amorphous Al2O3 with 7.2 OH groups/nm², C atom (bonded to 3 H and Al; one of 2 alike) of intact adsorbed AlMe2Cl, coverage 0.90 per nm² by PBEsol ΔSCF on r2SCAN+rVV10 geometries (remark: its lab check passed, but had no case like this; one small patch, and a learned potential made the glass; the surface is metastable, as it has a lower form; a bond of the surface opens) => C 1s core ionization energy (relative to the vacuum level of the surface with no adsorbate, calibrated using one experimental peak) 288.52 eV
amorphous InGaZnO4 (cooled at 3 K/ps), Ga atom (neighbours O at 1.84, 1.86, 1.86 and 1.88 Å; nearest metal Zn at 2.96 Å; 2.57 Å from the defect) at interstitial H (charge 0; as H on metal; nearest metals Zn at 1.7 Å, In at 2.4 Å, Ga at 2.5 Å, Ga at 2.6 Å and In at 3.0 Å) by r2SCAN meta-GGA (remark: a learned potential made the glass; this form is never the stable one in HSE06) => local s spin magnetization inside the PAW sphere -0.002 electrons, p-orbital spin population in the atom's PAW sphere -0.002 electrons, d-orbital spin population in the atom's PAW sphere 0.000 electrons
otherwise H-covered 4H-SiC(0001) with bilayer steps, reaction SiCl3CH3(g) → SiCl2CH3* + Cl* (dissociative adsorption; SiCl2CH3 goes to the C atom and Cl to the Si atom) at an atom of a step's edge and a top atom bonded to it (bare C and bare Si), 2.62 nm² cell by r2SCAN+rVV10 => d_Si-C (new bond, final state) 1.97 Å, d_Cl-Si (new bond, final state) 2.07 Å
anatase TiO2 with 2 Ce for Ti in 8 formula units, one quasi-random cell, stress-free, space group P-1, the ideal anatase cell's axes a ≤ b, single domain at 0 K and fixed strain by DFT (PBEsol) (remark: the same calculation in r2SCAN+rVV10 missed its lab check; the anatase cell is partly reconstructed) => large-signal εr (E ∥ b, ±1 MV/cm) 86.2, field-induced polarization along b at 1 MV/cm 7.54 μC/cm², charged energy density for a b-axis field of 1 MV/cm 3.60 J/cm³
hexagonal Ru (ruthenium) [P6_3/mmc], (6-1-50)-oriented surface, unreconstructed, terrace ending in a close pair of planes, vicinal to (10-10), second lowest-energy edge termination in PBEsol, whose least coordinated atom is Ru with 5 neighbours by LDA on rescaled PBEsol geometries (remark: not checked against measurements) => surface energy γ 3.83 J m-2
three-layer MoS2/WS2/WS2 vdW heterostack with MoS2 at the bottom and stacking order AbA-BaB-AcA, sites lettered from the bottom, anions in capitals, strained to a common lattice by r2SCAN+rVV10 (remark: not checked against measurements) => number of electrons transferred per unit area from layer 1 to layer 2 above it -1.00 ×10¹² cm⁻², number of electrons transferred per unit area from layer 2 to layer 3 above it 1.73 ×10¹² cm⁻²
Y2O3(111) (bixbyite, fluorinated, bridging F at 3.1 nm⁻²), surface Y atom (bonded to 3 O and 3 F; 1.3 Å below the surface's top heavy atom) by r2SCAN on r2SCAN+rVV10 geometries => atoms-in-molecules (AIM) charge on Y in the ground state 2.24 e, final-state partial charge on Y from Bader analysis, including the charge of the core hole 2.57 e
fluorinated wurtzite ZnO(10-10), with 11.9 F per nm², reaction Zn(PEt3)* + PEt3(g) → Zn(PEt3)2* at a top Zn atom (originally bonded to 4 F and 1 O), 1.34 nm² cell by HSE06-D3(BJ)//r2SCAN+rVV10 (remark: not checked against measurements; a state may be metastable; crowded by its periodic images; the surface is metastable, as it has a lower form) => reaction energy of the ligand's uptake -1.63 eV